Calculated properties

compound	case	theory	remark	¹⁷O QCC (C_Q) [MHz]
low-density amorphous structure of InGaZnO₄ at 5.53 grams per cubic centimetre	O atom (bonded to 1 In, 1 Ga and 2 Zn; to 2 In, 1 Ga and 1 Zn without the defect; 2.78 Å from the defect) at an O vacancy (charge +2; the missing O was bonded to 2 In and 2 Zn; nearest metals In at 2.0 Å, Zn at 2.5 Å, In at 2.6 Å, Zn at 3.1 Å and Zn at 3.3 Å)	HSE06 on r2SCAN geometries	such values missed their lab check; a learned potential made the glass; includes a lasting rearrangement of the glass	3.43